{"formula": "Sn3S4Se2", "sg": "#156", "xc": "r2SCAN+rVV10", "mh* (harmonic average over directions) [mₑ]": 0.619}
{"formula": "barium copper palladium germanide (Ba2CuPdGe6)", "sg": "#38", "xc": "MACE-MPA-0 (machine-learned potential)", "formation energy from the elements [eV/atom]": -0.45}
{"formula": "Ti2FeIr2CuGa2", "sg": "#115", "xc": "r2SCAN", "softest optical mode frequency at q = 0 (negative if unstable) [cm^-1]": 93.33}
{"formula": "Cu2ThBr6", "sg": "P-31m", "xc": "DD-RSH-CAM", "computed band gap [eV]": 5.02}
{"formula": "intermetallic VNi", "sg": "#11", "case": "+0.8% [010] uniaxial strain", "xc": "r2SCAN", "remark": "without LO-TO splitting", "ω_max(Γ) [cm^-1]": 298}
{"formula": "In5Ga2P3As4", "sg": "#160", "xc": "PBEsol", "volume per atom [Å3/atom]": 25.4}
{"formula": "intermetallic Hf2MoAu", "sg": "#123", "xc": "HSEsol", "remark": "without LO-TO splitting", "ω_max(Γ) [cm^-1]": 209}
{"formula": "Pd8Te", "sg": "I4/mmm", "case": "+2% uniaxial strain along [001]", "xc": "r2SCAN+SOC", "computed band gap [eV]": 0.00}
{"formula": "LiAgCdSiSe3Te", "sg": "#1", "xc": "evGW0@PBEsol", "computed band gap [eV]": 1.88}
{"formula": "GaAl2P2As", "sg": "#44", "xc": "HSE06", "computed Eg (direct) [eV]": 2.388}
{"formula": "strontium magnesium selenide (Sr2MgSe3)", "sg": "#71", "case": "keeping the Ca2MgSe3 lattice", "xc": "PBEsol", "50th-percentile optical transition energy [eV]": 5.769}
{"formula": "Al4TiGeO10", "sg": "Amm2", "case": "on the lattice of Al4HfTiO10", "xc": "r2SCAN+D3(BJ)-ATM", "computed Eg (direct) [eV]": 3.775}
{"formula": "Ni3Si", "sg": "I4/mmm", "case": "on the lattice of Ni3Ge", "xc": "r2SCAN", "mean distance to the closest neighbouring atom [Å]": 2.476, "average distance from the Si site to its 12 nearest neighbors [Å]": 2.501}
{"formula": "BaIr2As2", "sg": "I4/mmm", "xc": "PBEsol", "electronic DOS in a window of about ±0.2 eV centered on the Fermi energy [states/eV per atom]": 0.549, "polycrystalline shear modulus in the Voigt-Reuss-Hill approximation [GPa]": 45.54, "E_Hill [GPa]": 118.0, "C11 [GPa]": 199.7, "C12 [GPa]": 86.92, "C13 [GPa]": 59.12}
{"formula": "CdAg2SnS4", "sg": "I-4", "xc": "WC", "remark": "doubtful: it includes the strain energy of another functional's geometry", "formation energy from the elements [eV/atom]": -0.36, "experiment": "CdAg2SnS4 (phase not stated): formation enthalpy -383.3 kJ/mol (298 K)"}
{"formula": "Sn2TeSe6", "sg": "#162", "xc": "LDA", "volume per atom [Å3/atom]": 25.1}